LDA predicts that the (10-10) surface of Sc2InAl3N6 [P31m] (14.8 Å film) has an E$_{vac}$ − E$_{CBM}$ of 2.39 eV.
PBE predicts that ZrTiN$_{2}$ (10-10) [R-3m, #166] (film 4.5 angstroms in thickness) has a work function of 3.92 eV.
LAK gives Ga$_{5}$AsSb$_{4}$ [Cm, #8] a ΔE$_{f}$ of -0.32 eV per atom.
SevenNet-0 (machine-learned potential) gives a neutral Ge-on-Si antisite (site 1 of 2) in GeSi3O8 [Cmmm] (24-atom cell, from the pure elements) an E$_{f}$ of 3.23 eV.
PBE+D3(BJ) predicts that a freestanding sheet of HfVS$_{4}$ [P2/m, #10] (1-layer-thick film) has a DOS within ~0.2 eV of E$_{F}$ of 0.456 states/eV per atom, a spin polarization P close to the Fermi level of 91.29 % and a largest atomic spin magnetic moment of 1.029 Bohr magnetons.
r2SCAN+D4 gives Cd$_{4}$HgTe$_{5}$ (100) [I-4, #82] (film 20.5 angstroms in thickness) an ionization energy of 5.31 eV.
PBE gives CoCu (100) [C2/m, #12] (film 12.3 angstroms in thickness) a DOS within ~0.2 eV of E$_{F}$ of 0.904 states/eV per atom, a spin polarization P close to the Fermi level of -60.63 % and a largest atomic spin magnetic moment of 1.717 Bohr magnetons.
PBEsol gives Sb substituting for W in WMoN2 [P63/mmc] (1 in 8) (remark: doubtful) a substitutional energy of 5.40 eV.
rSCAN predicts that Te substituting for Cl in orthorhombic CaCl2 [Pnnm] (1 in 16) (remark: doubtful: it includes the strain energy of another functional's geometry) has a substitutional energy of 3.61 eV.
PBE gives PbHfS$_{3}$ (010) [Pnma, #62] (film 7.6 angstroms in thickness) an E$_{vac}$ − E$_{CBM}$ of 4.33 eV.
revPBE+D3(BJ) predicts that the (110) surface of Na2Te [Fm-3m] (10.4 Å film) (remark: doubtful: it includes the strain energy of another functional's geometry) has a specific surface energy of 0.47 J m⁻².
r2SCAN+D3(BJ) gives Si substituting for Al ($\mathrm{Si_{Al}}$) in YInScAlO$_{6}$ [R3, #146] (1 out of 4) (remark: doubtful) a net spin magnetization integrated over the cell of 0.407 Bohr magnetons and a largest atomic spin magnetic moment of 0.016 Bohr magnetons.